First-principles data

Task: estimate the r2SCAN result for CuInSiSe4 in I-4.
Answer: ordinary index of refraction no (E ⊥ c) 2.756 and refractive index nc (E ∥ c) 2.738